First-principles data

BaCdS2 [Pnma], holes by r2SCAN+SOC → Seebeck coefficient at 600 K (doping 1e+18 per cm³) 689 μV/K, Seebeck coefficient at 600 K (doping 1e+19 per cm³) 491 μV/K, Seebeck coefficient at 600 K (doping 1e+20 per cm³) 295 μV/K, Seebeck coefficient at 600 K (doping 1e+21 per cm³) 108 μV/K
cubic perovskite barium titanate, holes by HSE06+SOC → Seebeck coefficient at 600 K (doping 1e+18 per cm³) 822 μV/K, Seebeck coefficient at 600 K (doping 1e+19 per cm³) 624 μV/K, Seebeck coefficient at 600 K (doping 1e+20 per cm³) 426 μV/K, Seebeck coefficient at 600 K (doping 1e+21 per cm³) 231 μV/K
rhenium nitride tetrachloride (ReNCl4) [I4], electrons by HSE06+SOC → Seebeck coefficient at 600 K (doping 1e+18 per cm³) -690 μV/K, Seebeck coefficient at 600 K (doping 1e+19 per cm³) -492 μV/K, Seebeck coefficient at 600 K (doping 1e+20 per cm³) -296 μV/K, Seebeck coefficient at 600 K (doping 1e+21 per cm³) -119 μV/K
LaAs2P3 [P21/m], electrons by HSE06+SOC → Seebeck coefficient at 600 K (doping 1e+18 per cm³) -7 μV/K, Seebeck coefficient at 600 K (doping 1e+19 per cm³) -60 μV/K, Seebeck coefficient at 600 K (doping 1e+20 per cm³) -145 μV/K, Seebeck coefficient at 600 K (doping 1e+21 per cm³) -51 μV/K
SrHfO3 [R-3c], holes by HSE06+SOC → Seebeck coefficient at 600 K (doping 1e+18 per cm³) 845 μV/K, Seebeck coefficient at 600 K (doping 1e+19 per cm³) 647 μV/K, Seebeck coefficient at 600 K (doping 1e+20 per cm³) 448 μV/K, Seebeck coefficient at 600 K (doping 1e+21 per cm³) 253 μV/K
Ag2SiTe3 [Cmc21], holes by r2SCAN+SOC (remark: The undoped crystal's own electrons and holes change the coefficient by 10 μV/K or more up to 10¹⁹ per cm³ at 900 K, and the second set's often at heavier doping and lower temperature too. Those values hang on the gap, and on giving electrons and holes the same relaxation time. r2SCAN usually makes a gap too narrow. HSE06 gives these bands a gap of 1.12 eV) → Seebeck coefficient at 600 K (doping 1e+18 per cm³) 592 μV/K, Seebeck coefficient at 600 K (doping 1e+19 per cm³) 399 μV/K, Seebeck coefficient at 600 K (doping 1e+20 per cm³) 220 μV/K, Seebeck coefficient at 600 K (doping 1e+21 per cm³) 76 μV/K
LaSeF [P63/mmc], holes by HSE06+SOC → Seebeck coefficient at 600 K (doping 1e+18 per cm³) 608 μV/K, Seebeck coefficient at 600 K (doping 1e+19 per cm³) 411 μV/K, Seebeck coefficient at 600 K (doping 1e+20 per cm³) 224 μV/K, Seebeck coefficient at 600 K (doping 1e+21 per cm³) 81 μV/K
barium diselenide (BaSe2) [C2/c], electrons by HSE06+SOC → Seebeck coefficient at 600 K (doping 1e+18 per cm³) -705 μV/K, Seebeck coefficient at 600 K (doping 1e+19 per cm³) -507 μV/K, Seebeck coefficient at 600 K (doping 1e+20 per cm³) -311 μV/K, Seebeck coefficient at 600 K (doping 1e+21 per cm³) -112 μV/K